Simulation summary

ReNiSn [P-43m, no. 215], at a pressure of 5 GPa by DFT-r2SCAN (remark: doubtful) => net spin moment 0.20 μ_B/atom
Ag4AlGa [Pmc21] by rMS-RPBEl (remark: doubtful: it includes the strain energy of another functional's geometry) => formation energy per atom -0.09 eV/atom
Mg3Pb4S7 [R-3m], at 3 GPa by DFT-r2SCAN => ΔV/V -4.159 %
VMoNi14 [Imm2, no. 44] by PET-OMat-S (machine-learned potential) => formation energy per atom -0.05 eV/atom
AuNiP [P4/nmm, no. 129] by TM => formation energy per atom -0.08 eV/atom
Fe4Pt6CoNi [P4/mmm], at 8 GPa by DFT-r2SCAN => average volume per atom 13.2 Å³/atom
CrHf2NbN4 [I-4m2, no. 119], at the lattice parameters of CrTi2NbN4 by DFT-r2SCAN => average DOS within approximately ±0.2 eV of the Fermi level 0.299 states/eV per atom, spin polarisation of the electronic states near the Fermi level 15.69 %, highest spin magnetic moment among all atomic sites 2.874 μB
Zr4NbC5 [I4/m, no. 87] by r²SCAN+SOC (remark: doubtful: it includes the strain energy of another functional's geometry) => formation energy per atom -1.01 eV/atom